First-principles data

At the DFT-PBE level, NbMnN in I-4m2 (on the lattice of VMnN) shows a mean nearest-neighbour (NN) spacing of 2.002 Å and a mean Nb-site bond distance (CN = 3) of 2.029 Å.

According to PET-OMAD-S (machine-learned potential), Ga$_{5}$AlAs$_{6}$ in P3m1 (ε_[1-100] = +1.6%, uniaxial) has a ΔE vs. the undeformed cell of 1.829 meV atom⁻¹ and a uniaxial tensile stress (negative in compression) of 1.595 GPa.

According to HSE06@PBE, Sn$_{2}$S$_{3}$Se in Cm (+1.5% biaxial strain in (100), no Poisson relaxation) has a theoretical electronic band gap of 1.65 eV.

According to MACE-MPA-0 (machine-learned potential), Al3PAs2 in Imm2 (remark: without LO-TO splitting) has a highest-frequency Γ mode without LO–TO splitting of 391 cm⁻¹.